compound	symmetry	system	theory	remark	result
LiHgP	R3m	under +3% of biaxial strain in the (111) plane	DFT (PBE)	-	lattice parameter a 4.486 angstrom; unit cell dimension c 10.50 angstrom
MoVS4	P-6m2	W substituting for Mo, 1 in 4	SevenNet-0 (machine-learned potential)	doubtful: it includes the strain energy of another functional's geometry	substitution energy E_sub 0.16 eV
B6 Mg2 Mn1	C2/m, no. 12	(001) facet, 12.3 Å slab	DFT (PBEsol)	-	E_surf 1.96 J/m²
As2 Be1 Sn1	R3m, no. 160	-	PET-OMat-S (machine-learned potential)	-	formation energy from the elements -0.10 eV/atom
ordered TiSi0.5Ge0.5	C2/m, no. 12	(100) facet, 6.5 Å slab	DFT (PBE)	-	work function Φ 3.63 eV
Al2 Ni1 Ru1	P4/mmm, no. 123	-	RPBE	-	electronic DOS in a window of about ±0.2 eV centered on the Fermi energy 0.349 states/eV per atom; ⟨v_F⟩ 5.306 10⁵ m/s
PbCdBr4	P2/m	sheet, 2 layers	HSE06@PBE	-	calculated band gap E_g 3.65 eV
ordered Ge0.5Si0.5O2	P21, no. 4	(001) facet, 14.1 Å slab	DFT (PBEsol)	-	ionization potential (IP) 8.08 eV
HfTaSi	Fmmm	(110) surface, 8.9 Å film	DFT (PBE)	-	electronic DOS in a window of about ±0.2 eV centered on the Fermi energy 0.771 states/eV per atom
YAl2N3	P21/m	(100) surface, 11.1 Å film	DFT (PBEsol)	-	CBM depth below vacuum 2.78 eV
ordered In0.4Al0.4Ga0.2As	C2, no. 5	-	DFT (PBEsol)	-	formation energy from the elements -0.31 eV/atom
PtSiSe2TeS	Cm	sheet, 2 layers	PBE+D3(BJ)	-	average nearest-neighbor distance 2.435 angstrom; thickness between the outermost atoms 8.533 angstrom; average spacing between neighboring layers 5.613 angstrom
C3 Hf2 Zr1	Immm, no. 71	-	DFT (PBE)	-	lattice parameter a 3.303 angstrom; b-axis lattice constant 4.670 angstrom; unit cell dimension c 9.910 angstrom; density ρ 10.52 g/cm³; average nearest-neighbor distance 2.328 angstrom; smallest interatomic separation 2.325 angstrom
ordered AsSbSe0.5Te2.5	Cm, no. 8	P-for-Te substitution (site 3 of 5), 1 out of 15	PBEsol+D3(BJ)	doubtful	net μ_spin per cell 0.028 μB; largest on-site spin moment 0.002 μB
Co1 Si1 Ti1	Pnma, no. 62	(100) facet, 12.2 Å slab	RPBE	-	electronic DOS in a window of about ±0.2 eV centered on the Fermi energy 0.932 states/eV per atom
ordered In0.5Al0.5P0.5Sb0.5	R3m, no. 160	neutral Al vacancy defect, 28-atom cell, μ_i = μ_i(pure element)	DFT (PBE)	doubtful	ΔE_f 2.74 eV